ordered CuIn0.5Ga0.5O2 (space group No. 164), neutral oxygen vacancy (next to 1 Cu), calculated in a cell of 32 atoms / DFT (PBEsol) / largest shift of a host atom 0.294 Å
GaAl5N6, (10-10) film, about 9 Å thick ({11-20} on the underlying hexagonal axes), with Sc for the outermost Al / DFT (LDA) / calculated band gap 2.1 eV
SeS5 (space group No. 5) / PET-OMat-S+D3(BJ) (machine-learned potential) (remark: doubtful: the cell and its end members may not have kept one structure) / energy of mixing from Se and S in the P3221 structure 14.15 meV/atom
LiInTe2 (space group P3m1), (11-20) surface, 6.8 Å film / DFT (PBEsol) / surface energy 0.3 J/m²
BaCa2PbO (space group P4/mmm) / SCAN (remark: doubtful: it includes the strain energy of another functional's geometry) / energy of mixing from Ba3PbO and Ca3PbO in the Pm-3m structure 110.0 meV/atom
SnKCsCl6 (space group No. 216) / DFT (PBEsol) / mean electronic relative permittivity 2.970 / long-wavelength refractive index (mean over directions) 1.723 / birefringence (extraordinary less ordinary index) 0.000
ordered TiNiGe0.5Si0.5 (space group No. 31) / SevenNet-l3i5 (machine-learned potential) / bulk modulus 162 GPa
Ti2ZrGeO8 (space group No. 6), neutral oxygen vacancy (site 7 of 8), pure-element reservoirs, 24-atom supercell / DFT (PBE) / defect formation energy 5.8 eV
CaF2-type CoSi2, platinum incorporated on the cobalt sublattice, site fraction 1/8 / DFT (PBEsol) / lattice constant a 5.364 Å / mean distance from the doped site to its 8 nearest neighbours 2.454 Å / change in volume per atom 2.971 %
CaPbTi2O6 (space group Pmm2), neutral O vacancy (site 4 of 4), 30-atom cell / DFT (PBEsol) / mean outward shift of the defect site's first shell of neighbours 0.065 Å / largest shift of a host atom 0.188 Å
(010)-oriented Ta3ZrC4 surface (space group No. 11), thickness t = 8.0 Å / DFT (PBE) / work function 3.7 eV
Ni3Fe2 (space group No. 12) / DFT (PBEsol) / density of states within about 0.2 eV of the Fermi level 0.927 states/eV per atom / spin polarisation near the Fermi level -63.84 % / largest spin moment on one atom 2.575 μB
ordered In0.5Ga0.5Se (space group No. 8), atomically thin sheet, thickness 1 layer / PBE+D3(BJ) / mean distance to the nearest neighbour 2.573 Å / height between the outermost atoms 5.133 Å / lattice constant a 3.894 Å / lattice constant b 6.737 Å
VWNb2O8 (space group No. 35) / DFT (r2SCAN) (remark: not the ground state) / volume 11 Å³ per atom
(0001)-oriented Na3As-type Na3P surface, thickness t = 4.4 Å / DFT (PBEsol) / calculated smallest direct gap 0.486 eV
vulcanite (CuTe) (space group Pmmn), sheet, 1 layer / PBE+D3 / work function 4.4 eV
(11-20)-oriented Al3NPAs surface (space group No. 156), thickness t = 5.5 Å / DFT (r2SCAN) / ionization potential 5.4 eV
(110)-oriented Co3Fe surface (space group No. 47), thickness t = 4.0 Å / MACE-MPA-0 (machine-learned potential) / surface energy 2.0 J/m²
Ti2GeSi3 (space group C2221), Al substituting for Ge, 1 in 4 / RPBE / density of states within about 0.4 eV of the Fermi level 0.390 states/eV per atom
GaAlIn4P6 (space group No. 1) / DFT (r2SCAN) (remark: doubtful: it includes the strain energy of another functional's geometry) / energy of formation -0.4 eV per atom
3R-MoS2 (space group R3m), sheet, 2 layers / LAK (remark: doubtful) / electron affinity 4.5 eV [expt.: MoS2 (P63/mmc): electron affinity = 4 eV]
PbSn5C2Ge4 (space group No. 5) / PET-OMAD-S (machine-learned potential) / energy of formation 0.5 eV per atom
ordered AlP0.2As0.8 (space group No. 160) / PET-OMat-S (machine-learned potential) / elastic constant C44 36.37 GPa / Poisson's ratio (Hill average) 0.255 / Vickers hardness (empirical estimate) 6.198 GPa / longitudinal speed of sound in a polycrystal 6.091 km/s / transverse speed of sound in a polycrystal 3.494 km/s / elastic Debye temperature 406.4 K
δ-MoN (space group P63mc), O substituting for N (site 2 of 2), 12.5% O / DFT (PBEsol) / density of states within about 0.4 eV of the Fermi level 0.379 states/eV per atom